First-principles data

Crystal; Symmetry; System; Theory; Remark; Result
MgNiO2; R-3m; -; PBEsol+U; -; highest spin magnetic moment among all atomic sites 1.685 μ_B
HgS3Sb; P-1; sheet, 2 layers; HSE06@PBE; -; ionization potential 6.71 eV
rocksalt cesium fluoride; -; (110) surface, 12.8 Å film; PBEsol; -; "mean NN distance 2.846 Å; film thickness measured between the outermost atomic centers 10.52 Å; shortest interatomic distance 2.815 Å"
CsRb3H4; Pm-3m; neutral Rb interstitial, 32-atom cell, from the pure elements; PBEsol; -; defect formation enthalpy ΔHf 1.99 eV
cadmium orthosilicate; Pbam; (010) surface, 14.6 Å film; HSE06+D4; -; calculated electronic band gap 1.92 eV
Sc3CuS3TeSe; P-6; -; LDA; doubtful: it includes the strain energy of another functional's geometry; alloy formation enthalpy from the P-62m parent compounds Sc3CuS3Se2 and Sc3CuS3Te2 -3.866 meV/atom
Pb2SSe; R-3m; neutral Pb-on-Se antisite (PbSe), 28-atom cell; rev-vdW-DF2; -; calculated electronic gap between occupied and empty levels 0.000 eV
TiReSi; P31m; -; r²SCAN; -; D(E) averaged from about 0.4 eV below to about 0.4 eV above EF 0.243 states/eV per atom
Ru2TiW; P4/mmm; -; PBEsol; -; cell volume per atom 14.3 Å³ per atom
ClCs3O; Pnma; (010) surface, 4.5 Å film; PBE; -; "mean NN distance 2.801 Å; film thickness measured between the outermost atomic centers 3.604 Å; shortest interatomic distance 2.592 Å"
AuIn4; C2/m; (100) surface, 9.2 Å film; r2SCAN+rVV10; -; calculated electronic band gap 0.00 eV
BaCu; P63/mmc; (10-10) surface, 7.8 Å film; LDA; -; D(E) averaged from about 0.2 eV below to about 0.2 eV above EF 0.686 states/eV per atom
Al3GaIn2S2Se4; -; sheet; r²SCAN; -; E_mix (reference: InGa2Se2S and InAl2Se2S sheets of the same type) -5.310 meV/atom
Cd3HgSb4S8Cl4; Pm; -; PBE; -; cell volume per atom 24.7 Å³ per atom
CdMgO6SiSn; R3; neutral Cd-on-Sn antisite (CdSn), 70-atom cell, from the pure elements; r²SCAN; -; defect formation enthalpy ΔHf 4.81 eV
Te; -; (001) film, about 10 Å thick, with Se for the outermost Te; PBE+SOC; doubtful; D(E) averaged from about 0.2 eV below to about 0.2 eV above EF 0.749 states/eV per atom